HSE06 gives strontium incorporated on the hafnium sublattice neighboring a vacant oxygen site in ordered Hf0.5Zr0.5O2 (Pc, no. 7) (polar orthorhombic phase, Hf and Zr in alternate (001) planes, charge +1, spin 1/2, on the O site with 2 Hf and 1 Zr at a mean 2.11 Å, about C1 symmetry, nucleus: Hf with 7 O at 2.09 to 2.23 Å, 3.81 Å from the atom with the most spin) (remark: this charge is never the stable one; the isotropic part lacks core polarization) an isotropic hyperfine coupling constant of ¹⁷⁷Hf of -10.8 MHz and a dipolar ¹⁷⁷Hf hyperfine coupling constant T (A∥ = a_iso + 2T) of 1.16 MHz.